Calculated properties

Within r2SCAN, Sr2AuGa3 in P-6m2 is found to have a resistivity at 300 K of 39.2 μΩ cm.
Sc3VO4Cl4 in Fmm2 was studied in rVV10 (remark: doubtful), where its electron effective mass equals 4.19 m_e.